Simulation summary

Within PET-MAD, by classical dynamics, cubic Pb3HgF8 (#221) (element: F, temperature: 800, vacancies: 0) is found to have a base-10 logarithm of the tracer self-diffusion coefficient of fluorine (or an upper bound on it) in the perfect lattice at 800 K, from molecular dynamics with a universal machine-learning potential of -4.87 cm²/s, a log ionic conductivity log₁₀ σ_F at 800 K, or its upper bound, from universal-potential MD simulations of the ideal crystal of 0.31 S/cm and an E_a for F diffusion (perfect crystal, uMLIP-MD) of 0.31 eV.
Within DFT (r2SCAN), tetragonal BaLa4Cu5O13 (#83) is found to have a formation enthalpy of -2.29 eV/atom.
Within hybrid DFT (HSE06), cubic perovskite CsCaF3 is found to have a theoretical E_g (direct) of 9.24 eV.
GaN grown in a hydrogen ambient (10^0 bar, 800 °C, anion share 1) with Mg at a doping level of 10^15 cm⁻³ and given a post-growth anneal at 800 °C was studied in VASP (PBEsol with hybrid band edges) (remark: hydrogen from H2 or its compound with the anion, whichever gives it the lower chemical potential), where its acceptor binding energy equals 0.529 eV.